DFT results

crystal  symmetry  system  method  remark  result
AuAsO4  C2/c  holes  r²SCAN + spin-orbit coupling  -  Seebeck coefficient at 600 K (doping 1e+18 per cm³) 800 μV/K; Seebeck coefficient at 600 K (doping 1e+19 per cm³) 601 μV/K; Seebeck coefficient at 600 K (doping 1e+20 per cm³) 404 μV/K; Seebeck coefficient at 600 K (doping 1e+21 per cm³) 208 μV/K
LaMoN3  C2/c  electrons  r²SCAN + spin-orbit coupling  -  Seebeck coefficient at 600 K (doping 1e+18 per cm³) -757 μV/K; Seebeck coefficient at 600 K (doping 1e+19 per cm³) -559 μV/K; Seebeck coefficient at 600 K (doping 1e+20 per cm³) -360 μV/K; Seebeck coefficient at 600 K (doping 1e+21 per cm³) -164 μV/K
Ga2MgSe2S2  R-3m  n-type carriers  r²SCAN + spin-orbit coupling  -  Seebeck coefficient at 600 K (doping 1e+18 per cm³) -374 μV/K; Seebeck coefficient at 600 K (doping 1e+19 per cm³) -189 μV/K; Seebeck coefficient at 600 K (doping 1e+20 per cm³) -88 μV/K
Pt3Si  Pnma  free holes  r²SCAN + spin-orbit coupling  The undoped crystal's own electrons and holes change the coefficient by 10 μV/K or more up to 10²¹ per cm³ at 300 K, up to 10²¹ at 600 K and up to 10²¹ at 900 K, and the second set's often at heavier doping and lower temperature too. Those values hang on the overlap, and on giving electrons and holes the same relaxation time  Seebeck coefficient at 600 K (doping 1e+18 per cm³) 6 μV/K; Seebeck coefficient at 600 K (doping 1e+19 per cm³) 6 μV/K; Seebeck coefficient at 600 K (doping 1e+20 per cm³) 8 μV/K; Seebeck coefficient at 600 K (doping 1e+21 per cm³) 21 μV/K
Ba6OSe3S2  C2/m  holes  HSE06 + spin-orbit coupling  -  Seebeck coefficient at 600 K (doping 1e+18 per cm³) 644 μV/K; Seebeck coefficient at 600 K (doping 1e+19 per cm³) 447 μV/K; Seebeck coefficient at 600 K (doping 1e+20 per cm³) 264 μV/K; Seebeck coefficient at 600 K (doping 1e+21 per cm³) 127 μV/K
HfSeS  P3m1  n-type carriers  r²SCAN + spin-orbit coupling  The undoped crystal's own electrons and holes change the coefficient by 10 μV/K or more up to 10¹⁸ per cm³ at 900 K, and the second set's often at heavier doping and lower temperature too. Those values hang on the gap, and on giving electrons and holes the same relaxation time. r2SCAN usually makes a gap too narrow. HSE06 gives these bands a gap of 1.28 eV  Seebeck coefficient at 600 K (doping 1e+18 per cm³) -700 μV/K; Seebeck coefficient at 600 K (doping 1e+19 per cm³) -503 μV/K; Seebeck coefficient at 600 K (doping 1e+20 per cm³) -308 μV/K; Seebeck coefficient at 600 K (doping 1e+21 per cm³) -134 μV/K
OsPS  P2_1/c  n-type carriers  HSE06 + spin-orbit coupling  -  Seebeck coefficient at 600 K (doping 1e+18 per cm³) -666 μV/K; Seebeck coefficient at 600 K (doping 1e+19 per cm³) -468 μV/K; Seebeck coefficient at 600 K (doping 1e+20 per cm³) -279 μV/K; Seebeck coefficient at 600 K (doping 1e+21 per cm³) -127 μV/K
ordered Mg0.75Hg0.25Se  P-43m  n-type carriers  r²SCAN + spin-orbit coupling  -  Seebeck coefficient at 600 K (doping 1e+18 per cm³) -363 μV/K; Seebeck coefficient at 600 K (doping 1e+19 per cm³) -179 μV/K; Seebeck coefficient at 600 K (doping 1e+20 per cm³) -65 μV/K
yavapaiite-type SrGeP2O8  C2/m  n-type carriers  r²SCAN + spin-orbit coupling  -  Seebeck coefficient at 600 K (doping 1e+18 per cm³) -558 μV/K; Seebeck coefficient at 600 K (doping 1e+19 per cm³) -362 μV/K; Seebeck coefficient at 600 K (doping 1e+20 per cm³) -191 μV/K; Seebeck coefficient at 600 K (doping 1e+21 per cm³) -95 μV/K
Pr2BiN  P4/nmm  electrons  r²SCAN + spin-orbit coupling  The undoped crystal's own electrons and holes change the coefficient by 10 μV/K or more up to 10²⁰ per cm³ at 300 K, up to 10²⁰ at 600 K and up to 10²¹ at 900 K, and the second set's often at heavier doping and lower temperature too. Those values, of which some even have their sign reversed, hang on the overlap, and on giving electrons and holes the same relaxation time. r2SCAN can close a real gap. In the DFT code and without spin-orbit coupling, HSE06 gives these bands no gap  Seebeck coefficient at 600 K (doping 1e+18 per cm³) 1 μV/K; Seebeck coefficient at 600 K (doping 1e+19 per cm³) 0 μV/K; Seebeck coefficient at 600 K (doping 1e+20 per cm³) -9 μV/K; Seebeck coefficient at 600 K (doping 1e+21 per cm³) -54 μV/K
WO3  Pnma  n-type carriers  r²SCAN + spin-orbit coupling  The undoped crystal's own electrons and holes change the coefficient by 10 μV/K or more up to 10¹⁸ per cm³ at 900 K, and the second set's often at heavier doping and lower temperature too. Those values hang on the gap, and on giving electrons and holes the same relaxation time. r2SCAN usually makes a gap too narrow. HSE06 gives these bands a gap of 1.95 eV  Seebeck coefficient at 600 K (doping 1e+18 per cm³) -629 μV/K; Seebeck coefficient at 600 K (doping 1e+19 per cm³) -436 μV/K; Seebeck coefficient at 600 K (doping 1e+20 per cm³) -260 μV/K; Seebeck coefficient at 600 K (doping 1e+21 per cm³) -89 μV/K
FeSbS  P21/c  electrons  r²SCAN + spin-orbit coupling  The undoped crystal's own electrons and holes change the coefficient by 10 μV/K or more up to 10¹⁸ per cm³ at 600 K and up to 10²⁰ at 900 K, and the second set's often at heavier doping and lower temperature too. Those values hang on the gap, and on giving electrons and holes the same relaxation time. r2SCAN usually makes a gap too narrow  Seebeck coefficient at 600 K (doping 1e+18 per cm³) -622 μV/K; Seebeck coefficient at 600 K (doping 1e+19 per cm³) -636 μV/K; Seebeck coefficient at 600 K (doping 1e+20 per cm³) -441 μV/K; Seebeck coefficient at 600 K (doping 1e+21 per cm³) -245 μV/K
AgP3S6  P2/c  free holes  r²SCAN + spin-orbit coupling  -  Seebeck coefficient at 600 K (doping 1e+18 per cm³) 724 μV/K; Seebeck coefficient at 600 K (doping 1e+19 per cm³) 526 μV/K; Seebeck coefficient at 600 K (doping 1e+20 per cm³) 331 μV/K; Seebeck coefficient at 600 K (doping 1e+21 per cm³) 150 μV/K
Bi2BaF8  C2/m  n-type carriers  HSE06 + spin-orbit coupling  -  Seebeck coefficient at 600 K (doping 1e+18 per cm³) -766 μV/K; Seebeck coefficient at 600 K (doping 1e+19 per cm³) -567 μV/K; Seebeck coefficient at 600 K (doping 1e+20 per cm³) -369 μV/K; Seebeck coefficient at 600 K (doping 1e+21 per cm³) -171 μV/K
Dy2O2S  P-3m1  free holes  DFT-HSE06  -  Seebeck coefficient at 600 K (doping 1e+18 per cm³) 688 μV/K; Seebeck coefficient at 600 K (doping 1e+19 per cm³) 489 μV/K; Seebeck coefficient at 600 K (doping 1e+20 per cm³) 292 μV/K; Seebeck coefficient at 600 K (doping 1e+21 per cm³) 106 μV/K
AlCuBr4  P-42c  free holes  r²SCAN + spin-orbit coupling  The holes are so heavy that they may hop rather than move in bands, which the calculation assumes  Seebeck coefficient at 600 K (doping 1e+18 per cm³) 813 μV/K; Seebeck coefficient at 600 K (doping 1e+19 per cm³) 615 μV/K; Seebeck coefficient at 600 K (doping 1e+20 per cm³) 418 μV/K; Seebeck coefficient at 600 K (doping 1e+21 per cm³) 230 μV/K
SrCuScSe3  P21/m  electrons  r²SCAN + spin-orbit coupling  The undoped crystal's own electrons and holes change the coefficient by 10 μV/K or more up to 10¹⁸ per cm³ at 600 K and up to 10¹⁹ at 900 K, and the second set's often at heavier doping and lower temperature too. Those values hang on the gap, and on giving electrons and holes the same relaxation time. r2SCAN usually makes a gap too narrow. HSE06 gives these bands a gap of 1.27 eV  Seebeck coefficient at 600 K (doping 1e+18 per cm³) -500 μV/K; Seebeck coefficient at 600 K (doping 1e+19 per cm³) -370 μV/K; Seebeck coefficient at 600 K (doping 1e+20 per cm³) -175 μV/K; Seebeck coefficient at 600 K (doping 1e+21 per cm³) -37 μV/K
orthorhombic perovskite CdKF3  -  free holes  HSE06 + spin-orbit coupling  -  Seebeck coefficient at 600 K (doping 1e+18 per cm³) 770 μV/K; Seebeck coefficient at 600 K (doping 1e+19 per cm³) 571 μV/K; Seebeck coefficient at 600 K (doping 1e+20 per cm³) 373 μV/K; Seebeck coefficient at 600 K (doping 1e+21 per cm³) 174 μV/K
CuYSrTe2Se  Cmcm  n-type carriers  r²SCAN + spin-orbit coupling  The undoped crystal's own electrons and holes change the coefficient by 10 μV/K or more up to 10¹⁸ per cm³ at 900 K, and the second set's often at heavier doping and lower temperature too. Those values hang on the gap, and on giving electrons and holes the same relaxation time. r2SCAN usually makes a gap too narrow. HSE06 gives these bands a gap of 1.10 eV  Seebeck coefficient at 600 K (doping 1e+18 per cm³) -507 μV/K; Seebeck coefficient at 600 K (doping 1e+19 per cm³) -312 μV/K; Seebeck coefficient at 600 K (doping 1e+20 per cm³) -136 μV/K
AsS2  P-1  n-type carriers  r²SCAN + spin-orbit coupling  -  Seebeck coefficient at 600 K (doping 1e+18 per cm³) -700 μV/K; Seebeck coefficient at 600 K (doping 1e+19 per cm³) -502 μV/K; Seebeck coefficient at 600 K (doping 1e+20 per cm³) -306 μV/K; Seebeck coefficient at 600 K (doping 1e+21 per cm³) -130 μV/K
BTe  R-3m  free holes  HSE06 + spin-orbit coupling  -  Seebeck coefficient at 600 K (doping 1e+18 per cm³) 561 μV/K; Seebeck coefficient at 600 K (doping 1e+19 per cm³) 363 μV/K; Seebeck coefficient at 600 K (doping 1e+20 per cm³) 172 μV/K; Seebeck coefficient at 600 K (doping 1e+21 per cm³) 40 μV/K
Ga2CuAgTe2Se2  C2  n-type carriers  HSE06 + spin-orbit coupling  -  Seebeck coefficient at 600 K (doping 1e+18 per cm³) -310 μV/K; Seebeck coefficient at 600 K (doping 1e+19 per cm³) -138 μV/K; Seebeck coefficient at 600 K (doping 1e+20 per cm³) -69 μV/K
Al8SbAs7  F-43m  electrons  r²SCAN + spin-orbit coupling  -  Seebeck coefficient at 600 K (doping 1e+18 per cm³) -428 μV/K; Seebeck coefficient at 600 K (doping 1e+19 per cm³) -239 μV/K; Seebeck coefficient at 600 K (doping 1e+20 per cm³) -110 μV/K
LuGaO3  P63/mmc  holes  HSE06 + spin-orbit coupling  -  Seebeck coefficient at 600 K (doping 1e+18 per cm³) 688 μV/K; Seebeck coefficient at 600 K (doping 1e+19 per cm³) 490 μV/K; Seebeck coefficient at 600 K (doping 1e+20 per cm³) 298 μV/K; Seebeck coefficient at 600 K (doping 1e+21 per cm³) 142 μV/K